Computed values

Ga$_3$AlAs$_2$Sb$_2$ (11$\bar{2}$0) (P3m1), 8.4 Å thick film by PBE+D3 → E$_{vac}$ − E$_{VBM}$ 4.86 eV
CoP (Pnma), (001) surface, 13.7 Å film by GGA-PBE → WF 4.81 eV